Within r²SCAN, InKSTe (Cc) is found to have a CBM effective mass of 0.32 mₑ.
ordered Ba0.5Sr0.5Al2O4 (P1) was studied in AM05, where its CBM effective mass equals 0.41 mₑ.